[DFT (r2SCAN)] NbP (space group I41md), free-standing 1.21 nm diameter [100] nanowire, 24 atoms per repeat, as Nb12P12, 300 K, current along the wire (remark: not checked against measurements; magnetic here, unlike the bulk, perhaps spuriously; functionals differ widely on its moments; another spin state competes): ballistic Landauer conductance at μ − EF = -0.2 eV = 4.82 G₀, ballistic Landauer conductance at μ − EF = -0.1 eV = 5.22 G₀, ballistic Landauer conductance at μ − EF = +0.1 eV = 5.52 G₀, ballistic Landauer conductance at μ − EF = +0.2 eV = 5.79 G₀
[DFT (r2SCAN)] tetragonal tantalum phosphide (space group I4₁md), free-standing [110] NW (diameter 1.57 nm), longitudinal transport at 300 K, one 58-atom Ta₂₉P₂₉ unit per period (remark: not checked against measurements; partly reconstructed from the ideal cut; magnetic here, unlike the bulk, perhaps spuriously; another spin state competes): G_ball = 4.83 G₀, ballistic conductance per unit area = 0.193 ×10¹⁵ S/m², area-normalized ballistic conductance relative to bulk = 3.57, conductivity relative to bulk at the same constant relaxation time = 1.34, percentage of ballistic conductance carried by majority-spin electrons = 49 %
[DFT (r2SCAN)] tetragonal diplatinum silicide (space group I4/mmm), free-standing [110] NW (diameter 0.65 nm), longitudinal transport at 300 K, one 12-atom Pt₈Si₄ unit per period (remark: not checked against measurements; partly reconstructed from the ideal cut): ballistic Landauer conductance at μ − EF = -0.2 eV = 2.06 G₀, ballistic Landauer conductance at μ − EF = -0.1 eV = 2.49 G₀, ballistic Landauer conductance at μ − EF = +0.1 eV = 2.02 G₀, ballistic Landauer conductance at μ − EF = +0.2 eV = 2.87 G₀
[RPBE on rescaled r2SCAN geometries] ScAl (space group Pm-3m), free-standing 1 nm diameter [111] nanowire, 24 atoms per repeat, as Al12Sc12, 300 K, current along the wire (remark: not checked against measurements; partly reconstructed from the ideal cut; very sensitive to the Fermi level): ballistic Landauer conductance at μ − EF = -0.2 eV = 1.88 G₀, ballistic Landauer conductance at μ − EF = -0.1 eV = 1.47 G₀, ballistic Landauer conductance at μ − EF = +0.1 eV = 1.73 G₀, ballistic Landauer conductance at μ − EF = +0.2 eV = 1.34 G₀
[PBEsol on rescaled r2SCAN geometries] cubic nickel monoaluminide (space group Pm-3m), free-standing [111] NW (diameter 1.92 nm), longitudinal transport at 300 K, one 122-atom Al₆₁Ni₆₁ unit per period (remark: not checked against measurements): G_ball = 29.1 G₀, ballistic conductance per unit area = 0.782 ×10¹⁵ S/m², area-normalized ballistic conductance relative to bulk = 0.722, conductivity relative to bulk at the same constant relaxation time = 0.467
[DFT (r2SCAN)] tetragonal ditantalum silicide (space group I4/mcm), free-standing [110] NW (diameter 0.84 nm), longitudinal transport at 300 K, one 30-atom Ta₂₀Si₁₀ unit per period (remark: not checked against measurements; partly reconstructed from the ideal cut; magnetic here, unlike the bulk, perhaps spuriously; very sensitive to the Fermi level; another spin state competes): ballistic Landauer conductance at μ − EF = -0.2 eV = 1.80 G₀, ballistic Landauer conductance at μ − EF = -0.1 eV = 1.95 G₀, ballistic Landauer conductance at μ − EF = +0.1 eV = 1.88 G₀, ballistic Landauer conductance at μ − EF = +0.2 eV = 1.92 G₀
[PBEsol on rescaled r2SCAN geometries] hexagonal niobium disilicide (space group P6₂22), free-standing [0001] NW (diameter 0.48 nm), longitudinal transport at 300 K, one 8-atom Nb₃Si₅ unit per period (remark: not checked against measurements; partly reconstructed from the ideal cut; very sensitive to the Fermi level): ballistic Landauer conductance at μ − EF = -0.2 eV = 0.815 G₀, ballistic Landauer conductance at μ − EF = -0.1 eV = 0.996 G₀, ballistic Landauer conductance at μ − EF = +0.1 eV = 1.76 G₀, ballistic Landauer conductance at μ − EF = +0.2 eV = 2.79 G₀
[PBEsol on rescaled r2SCAN geometries] orthorhombic rhodium silicide (space group Pnma), free-standing [100] NW (diameter 0.94 nm), longitudinal transport at 300 K, one 28-atom Rh₁₄Si₁₄ unit per period (remark: not checked against measurements; partly reconstructed from the ideal cut): G_ball = 2.32 G₀, ballistic conductance per unit area = 0.262 ×10¹⁵ S/m², area-normalized ballistic conductance relative to bulk = 2.19, conductivity relative to bulk at the same constant relaxation time = 2.70
[DFT (r2SCAN)] cubic osmium monosilicide (space group Pm-3m), free-standing [100] NW (diameter 0.94 nm), longitudinal transport at 300 K, one 16-atom Os₈Si₈ unit per period (remark: not checked against measurements; magnetic here, unlike the bulk, perhaps spuriously; functionals differ widely on its moments; its moments gain little, and may vanish with more k-points): ballistic Landauer conductance at μ − EF = -0.2 eV = 8.47 G₀, ballistic Landauer conductance at μ − EF = -0.1 eV = 7.81 G₀, ballistic Landauer conductance at μ − EF = +0.1 eV = 9.07 G₀, ballistic Landauer conductance at μ − EF = +0.2 eV = 8.97 G₀
[DFT (r2SCAN)] hexagonal molybdenum phosphide (space group P-6m2), free-standing [10-10] NW (diameter 1.66 nm), longitudinal transport at 300 K, one 84-atom Mo₄₂P₄₂ unit per period (remark: not checked against measurements; magnetic here, unlike the bulk, perhaps spuriously; functionals differ widely on its moments): G_ball = 4.03 G₀, ballistic conductance per unit area = 0.145 ×10¹⁵ S/m², area-normalized ballistic conductance relative to bulk = 0.244, conductivity relative to bulk at the same constant relaxation time = 0.0357, percentage of ballistic conductance carried by majority-spin electrons = 52 %
[DFT (r2SCAN)] cubic platinum dialuminide (space group Fm-3m), free-standing [110] NW (diameter 1.05 nm), longitudinal transport at 300 K, one 21-atom Al₁₄Pt₇ unit per period (remark: not checked against measurements; partly reconstructed from the ideal cut): G_ball = 5.78 G₀, ballistic conductance per unit area = 0.520 ×10¹⁵ S/m², area-normalized ballistic conductance relative to bulk = 0.584, conductivity relative to bulk at the same constant relaxation time = 0.524
[RPBE on rescaled r2SCAN geometries] cubic triniobium aluminide (space group Pm-3n), free-standing [100] NW (diameter 0.42 nm), longitudinal transport at 300 K, one 4-atom AlNb₃ unit per period (remark: not checked against measurements): ballistic Landauer conductance at μ − EF = -0.2 eV = 0.969 G₀, ballistic Landauer conductance at μ − EF = -0.1 eV = 0.0382 G₀, ballistic Landauer conductance at μ − EF = +0.1 eV = 0.0407 G₀, ballistic Landauer conductance at μ − EF = +0.2 eV = 0.983 G₀